Calculated properties

Task: estimate the r2SCAN meta-GGA result for W substituting for Cu in Cu3Sn [P63/mmc] (1 in 18) (remark: doubtful).
Answer: ΔE_sub 2.20 eV

Task: estimate the r²SCAN+SOC result for a Zr-on-Hf substitution in SrHfPt [#129] (1 of 8 replaced) (remark: doubtful: it includes the strain energy of another functional's geometry).
Answer: ΔE_sub 0.02 eV